First-principles data

La3Cu (Cmcm) / PET-OMat-S (machine-learned potential) / bulk modulus 33 GPa
CdAl2B6 (P6/mmm) / r²SCAN / bulk modulus 182 GPa
Sr2LuAsO6 (No. 12), on the lattice of Sr2LuSbO6 / GGA-PBEsol / bulk modulus 106 GPa
CaB2O3F2 (No. 157) / r²SCAN / bulk modulus 91 GPa
Y2MnNi4As3 (No. 115) / MACE-MPA-0 (machine-learned potential) / bulk modulus 116 GPa
MgB2Se4 (No. 87) / SevenNet-l3i5 (machine-learned potential) / bulk modulus 20 GPa
Ta5VPtSb (No. 25) / r²SCAN / bulk modulus 208 GPa
Ba2Zn2AsSbF2 (No. 99) / PET-MAD-S 1.6 (machine-learned potential) / bulk modulus 48 GPa